Simulation summary

Crystal	Space group	Case	Functional	Remark	Result
Cl₃I₃InNa₃	P1	-	r2SCAN+D3(BJ)-ATM	-	mean electron effective mass 0.75 m_e
c-N₄Zr₃	-	+0.5% equibiaxial strain in (110)	AM05	-	energy relative to the unstrained cell 0.747 meV/atom; mean in-plane stress, positive in tension 2.348 GPa
AsAuC₂Hf₄	P6̄m2	-	PBEsol	-	bulk modulus 177 GPa
Al₃Ga₃P₂Sb₄	P3m1	uniaxial [112̄0] strain of -0.75%	r2SCAN	without LO-TO splitting	highest zone-center phonon frequency 420 cm-1